Calculated properties

Compound; Symmetry; Case; Theory; Result
rhombohedral AlInO3; R3c, No. 161; (0001)-plane biaxial strain: -0.8%; PET-OMAD-S (machine-learned potential); "strain-induced change in total energy 1.810 meV per atom; avg. in-plane stress (+ = tension) -3.589 GPa"
orthorhombic Al3PAsSb; Imm2, No. 44; cell parameters taken from Ga3PAsSb; PET-MAD-S 1.6 (machine-learned potential); B0 68 GPa